Q: What does DFT (r2SCAN) give for an undercoordinated C atom with three Si neighbours near the interface of 4H-SiC/SiO2 on the polar faces of the 4H-SiC (0.8 Å into the 4H-SiC from interface 2, the C face, (000-1), of 4H-SiC against SiO2, total charge 0, reaction: C• + H2 → C-H + H) (remark: one path at one site in one model; the same calculation in HSE06 missed its lab check)?
A: The energy of the initial state relative to the neutral dangling bond alone and H2 in the gas is 0.36 eV, the energy of the transition state relative to the neutral dangling bond alone and H2 in the gas is 0.51 eV and the reaction energy from separated reactants to separated products is 0.25 eV.

Q: What does LC-ωPBE give for an In dangling bond (backed by two As and one O) near the interface of HfO2 on In-terminated InAs(001) (0.3 Å into the InAs from interface 1, the upper cation-terminated (001) face of InAs against HfO2, total charge 0, reaction: In• + H2 → In-H + H) (remark: one path at one site in one model; the released atom ends up bonded, not free; not checked against measurements)?
A: The energy of the initial state relative to the neutral dangling bond alone and H2 in the gas is 0.19 eV, the energy of the transition state relative to the neutral dangling bond alone and H2 in the gas is 1.61 eV, the energy of the final state relative to the neutral dangling bond alone and H2 in the gas is 1.05 eV and the reaction energy from separated reactants to separated products is 1.64 eV.

Q: What does LC-ωPBE give for Ge_2O≡Ge dangling bond near the Ge(001)/HfO2 interface (0.4 Å into the Ge from interface 2, the lower (001) face of Ge against HfO2, total charge 0, reaction: Ge• + H2 → Ge-H + H) (remark: one path at one site in one model; the released atom ends up bonded, not free; the start is hardly a minimum; not checked against measurements)?
A: The energy of the initial state relative to the neutral dangling bond alone and H2 in the gas is 0.84 eV.

Task: estimate the HISS result for a Si dangling bond (backed by three Si) near the interface of SiO2 on Si0.75Ge0.25(001) strained to Si (0.8 Å into the Si0.75Ge0.25 from interface 2, total charge 0, reaction: Si• + H2 → Si-H + H) (remark: one path at one site in one model; the released atom ends up bonded, not free; an end point may not be fully relaxed; the same calculation in HSE06 missed its lab check).
Answer: energy of the initial state relative to the neutral dangling bond alone and H2 in the gas 0.26 eV, energy of the transition state relative to the neutral dangling bond alone and H2 in the gas 1.43 eV and reaction energy from separated reactants to separated products 1.10 eV

Q: What does RPBE give for an N-Si2Ga dangling bond near the polar GaN/Si3N4 interfaces (1.1 Å into the amorphous Si3N4 from interface 1, the Ga face, (0001), of GaN against Si3N4, total charge 0, reaction: N• + H2 → N-H + H) (remark: one path at one site in one model; the released atom ends up bonded, not free; not checked against measurements)?
A: The energy of the initial state relative to the neutral dangling bond alone and H2 in the gas is 2.20 eV, the energy of the transition state relative to the neutral dangling bond alone and H2 in the gas is 2.41 eV and the reaction energy from separated reactants to separated products is 0.86 eV.

Q: What does r2SCAN+rVV10 give for a Si dangling bond (backed by three Si, a model of the Pb1 centre) near the interface of SiO2 on (001) silicon (model 2) (1.1 Å into the Si from interface 2, total charge 0, reaction: Si• + H2 → Si-H + H) (remark: one path at one site in one model; the released atom ends up bonded, not free; the same calculation in HSE06 missed its lab check)?
A: The energy of the initial state relative to the neutral dangling bond alone and H2 in the gas is 0.06 eV, the energy of the transition state relative to the neutral dangling bond alone and H2 in the gas is 1.04 eV, the energy of the final state relative to the neutral dangling bond alone and H2 in the gas is 0.45 eV and the reaction energy from separated reactants to separated products is 1.32 eV.

Task: estimate the LC-ωPBE result for a Ga dangling bond (backed by two As and one O) near the interface of Al2O3 on Ga-terminated GaAs(001) (0.5 Å into the GaAs from interface 2, the lower cation-terminated (001) face of GaAs against Al2O3, total charge 0, reaction: Ga• + H2 → Ga-H + H) (remark: one path at one site in one model; the released atom ends up bonded, not free; not checked against measurements).
Answer: energy of the initial state relative to the neutral dangling bond alone and H2 in the gas 0.30 eV, energy of the transition state relative to the neutral dangling bond alone and H2 in the gas 0.95 eV, energy of the final state relative to the neutral dangling bond alone and H2 in the gas -0.05 eV and reaction energy from separated reactants to separated products 1.07 eV

Task: estimate the HISS result for near-interface trivalent silicon (two Si back bonds, one O back bond), HfO2/SiO2 bilayer on Si(001) (0.6 Å into the Si from interface 1, the upper (001) face of Si against SiO2, total charge 0, reaction: Si• + H2 → Si-H + H) (remark: one path at one site in one model; the released atom ends up bonded, not free; the same calculation in HSE06 missed its lab check).
Answer: energy of the initial state relative to the neutral dangling bond alone and H2 in the gas -0.24 eV, energy of the transition state relative to the neutral dangling bond alone and H2 in the gas 1.13 eV, energy of the final state relative to the neutral dangling bond alone and H2 in the gas 0.27 eV and reaction energy from separated reactants to separated products 0.93 eV

Q: What does HISS give for a Ge dangling bond (backed by three O) near the interface of GeO2 on Ge(001) (3.7 Å into the amorphous GeO2 from interface 2, total charge 0, reaction: Ge• + H2 → Ge-H + H) (remark: one path at one site in one model; not checked against measurements)?
A: The energy of the initial state relative to the neutral dangling bond alone and H2 in the gas is -0.02 eV, the energy of the transition state relative to the neutral dangling bond alone and H2 in the gas is 1.08 eV, the energy of the final state relative to the neutral dangling bond alone and H2 in the gas is 0.83 eV and the reaction energy from separated reactants to separated products is 0.83 eV.

Q: What does DFT (r2SCAN) give for a Si dangling bond (backed by three Si, a centre of the Pb family) near the interface of Si4O5N2/Si(001) interface (0.9 Å into the Si from interface 1, total charge 0, reaction: Si• + H2 → Si-H + H) (remark: one path at one site in one model; the released atom ends up bonded, not free; the reactants have a lower arrangement; the same calculation in HSE06 missed its lab check)?
A: The energy of the initial state relative to the neutral dangling bond alone and H2 in the gas is 0.71 eV.

Q: What does LC-ωPBE give for a Si dangling bond (backed by two Si and one O) near the interface of HfO2 on Si(001) (0.6 Å into the Si from interface 2, the lower (001) face of Si against HfO2, total charge 0, reaction: Si• + H2 → Si-H + H) (remark: one path at one site in one model; the released atom ends up bonded, not free; the same calculation in HSE06 missed its lab check)?
A: The energy of the initial state relative to the neutral dangling bond alone and H2 in the gas is 0.23 eV, the energy of the transition state relative to the neutral dangling bond alone and H2 in the gas is 0.95 eV, the energy of the final state relative to the neutral dangling bond alone and H2 in the gas is 0.32 eV and the reaction energy from separated reactants to separated products is 0.83 eV.

Task: estimate the LC-ωPBE result for an N dangling bond (backed by three Ga) near the interface of Al2O3 on GaN(0001) (1.1 Å into the GaN from interface 2, the N face, (000-1), of GaN against Al2O3, total charge 0, reaction: among the atoms of N• + H2, a step that breaks N-H and forms N-H) (remark: one path at one site in one model; the dangling bond's spin starts on another atom; not checked against measurements).
Answer: energy of the initial state relative to the neutral dangling bond alone and H2 in the gas 0.20 eV, energy of the final state relative to the neutral dangling bond alone and H2 in the gas 0.20 eV and reaction energy from separated reactants to separated products -0.38 eV

Task: estimate the DFT (r2SCAN) result for silicon dangling bond backed by one germanium, one oxygen and one silicon atom near the interface of HfO2/SiO2 on Si0.5Ge0.5(001) strained to the silicon lattice (0.7 Å into the Si0.5Ge0.5 from interface 1, the upper (001) face of Si0.5Ge0.5 against SiO2, total charge 0, reaction: Si• + H2 → Si-H + H) (remark: one path at one site in one model; the released atom ends up bonded, not free; the same calculation in HSE06 missed its lab check).
Answer: energy of the initial state relative to the neutral dangling bond alone and H2 in the gas 0.08 eV, energy of the transition state relative to the neutral dangling bond alone and H2 in the gas 0.93 eV, energy of the final state relative to the neutral dangling bond alone and H2 in the gas 0.27 eV and reaction energy from separated reactants to separated products 1.12 eV

Q: What does DFT (r2SCAN) give for an N dangling bond (backed by three Ga) near the interface of SiO2 on GaN(1-100) (0.7 Å into the GaN from interface 2, total charge 0, reaction: N• + H2 → N-H + H) (remark: one path at one site in one model; not checked against measurements)?
A: The energy of the initial state relative to the neutral dangling bond alone and H2 in the gas is -0.04 eV, the energy of the transition state relative to the neutral dangling bond alone and H2 in the gas is 0.16 eV, the energy of the final state relative to the neutral dangling bond alone and H2 in the gas is -0.36 eV and the reaction energy from separated reactants to separated products is -0.27 eV.

Q: What does r2SCAN+rVV10 give for an Si2=N• dangling bond near the Si3N4/polar Al0.25Ga0.75N interfaces (2.4 Å into the amorphous Si3N4 from interface 2, the N face, (000-1), of Al0.25Ga0.75N against Si3N4, total charge 0, reaction: N• + H2 → N-H + H) (remark: one path at one site in one model; an end point may not be fully relaxed; not checked against measurements)?
A: The energy of the initial state relative to the neutral dangling bond alone and H2 in the gas is 0.23 eV, the energy of the transition state relative to the neutral dangling bond alone and H2 in the gas is 1.15 eV and the reaction energy from separated reactants to separated products is 0.53 eV.

Task: estimate the LC-ωPBE result for Si_2O≡Si dangling bond near the Si(001)/Al2O3 interface (0.6 Å into the Si from interface 1, the upper (001) face of Si against Al2O3, total charge 0, reaction: Si• + H2 → Si-H + H) (remark: one path at one site in one model; the released atom ends up bonded, not free; may include a change elsewhere in the stack; the same calculation in HSE06 missed its lab check).
Answer: energy of the initial state relative to the neutral dangling bond alone and H2 in the gas 0.16 eV, energy of the transition state relative to the neutral dangling bond alone and H2 in the gas 1.02 eV and reaction energy from separated reactants to separated products 0.96 eV

Q: What does hybrid DFT (HSE06) give for a •N≡Ga3 center near the interface of HfO2 on GaN(0001) (1.1 Å into the GaN from interface 2, the N face, (000-1), of GaN against HfO2, total charge 0, reaction: N• + H2 → N-H + H) (remark: one path at one site in one model; the released atom ends up bonded, not free; may include a change elsewhere in the stack; the start is hardly a minimum; not checked against measurements)?
A: The energy of the initial state relative to the neutral dangling bond alone and H2 in the gas is 0.77 eV.

Q: What does hybrid DFT (HSE06) give for a •N≡Ga3 center near the SiO2 interface with polar Al0.25Ga0.75N surfaces (0.9 Å into the Al0.25Ga0.75N from interface 2, the N face, (000-1), of Al0.25Ga0.75N against SiO2, total charge 0, reaction: N• + H2 → N-H + H) (remark: one path at one site in one model; not checked against measurements)?
A: The energy of the initial state relative to the neutral dangling bond alone and H2 in the gas is 0.02 eV, the energy of the final state relative to the neutral dangling bond alone and H2 in the gas is -0.40 eV and the reaction energy from separated reactants to separated products is -0.43 eV.

Task: estimate the DFT (r2SCAN) result for an unsaturated bond on a Si atom bonded to three O atoms, close to the interface of SiO2 on Si0.5Ge0.5(001) strained to match Si (3.6 Å into the amorphous SiO2 from interface 2, total charge 0, reaction: Si• + H2 → Si-H + H) (remark: one path at one site in one model; the same calculation in HSE06 missed its lab check).
Answer: energy of the initial state relative to the neutral dangling bond alone and H2 in the gas -0.02 eV, energy of the transition state relative to the neutral dangling bond alone and H2 in the gas 0.44 eV, energy of the final state relative to the neutral dangling bond alone and H2 in the gas 0.37 eV and reaction energy from separated reactants to separated products 0.44 eV